Simulation summary

Q: What does mBJ give for Sc2InGaO6 (scandium indium gallium oxide) (space group R3, #146) ([11-20] axis strained uniaxially by +0.75%)?
A: The calculated Eg^dir is 5.189 eV.

Q: What does r²SCAN+D4 give for Au2I4BrCl (space group Pm, #6)?
A: The calculated Eg^dir is 1.041 eV.